Computed values

Crystal; Symmetry; System; Functional; Remark; Result; experimental value
MgZnO2; Pmmn; -; HSE06; -; computed band gap 4.20 eV; Mg0.5Zn0.5O (alloy): band gap 4.5 eV (film, metastable solid solution)
Co2HfSi2; I4/mmm; biaxially strained by +0.75% in the (100) plane; optB88-vdW; -; computed band gap 0.00 eV; -
Mg2Cd3ZnSe6; P-4m2; -; HSE06; -; computed smallest direct gap 2.218 eV; -
Sr3Au2Mg2P4; P-3m1; at the lattice parameters of Sr3Ag2Mg2P4; HSE06; without LO-TO splitting; highest zone-center phonon 345 cm-1; -
MgTiF6; C2/m; -; mBEEF; doubtful; hole mass (harmonic mean over directions) 3.240 m_e; -
CsNaHgF6; P312; -; SOGGA; -; volume 20.8 Å³/atom; -
Mg2CoZnCu2; C2/m; -; HISS; -; computed band gap 0.00 eV; -
BaSr2ZrAl2O9; P-3m1; biaxially strained by +1% in the (0001) plane; PBEsol; without LO-TO splitting; highest zone-center phonon 753 cm-1; -